Calculated properties

[r2SCAN ΔSCF on r2SCAN+rVV10 geometries] amorphous SiO2 surface at a coverage of 4.1 OH per nm², Si atom (in C7H20NSi, which has no bond to the surface; bonded to 3 C and N) of reacted SiMe3(NEt2) (turned into C7H20NSi (with H from the slab, with no bond to the surface)), surface coverage 0.69 nm⁻² (remark: not checked against measurements; one small patch, and a learned potential made the glass; the surface is metastable, as it has a lower form; other products may be lower): core-level Si 2p3/2 binding-energy shift (relative to Si bonded to N and 3 C in gaseous SiMe3(NEt2)) = 1.06 eV, initial-state part of the Si 2p3/2 shift (relative to Si bonded to N and 3 C in gaseous SiMe3(NEt2)) = 1.68 eV, final-state (screening) part of the Si 2p3/2 shift (relative to Si bonded to N and 3 C in gaseous SiMe3(NEt2)) = -0.62 eV